We ran r2SCAN on Ba4Pt2ZnCuSb4 (Imm2, no. 44) (-3% uniaxial strain parallel to [001]) and found that its maximum first-shell Sb–neighbour separation r_max is 2.705 angstrom and its average strain perpendicular to the loading direction is 0.931 %. We ran r2SCAN on Sc6Bi2SbS3 (C2/m, no. 12) (+1.6% uniaxial strain parallel to [010]) and found that its maximum first-shell Sb–neighbour separation r_max is 2.919 angstrom and its average strain perpendicular to the loading direction is -0.402 %.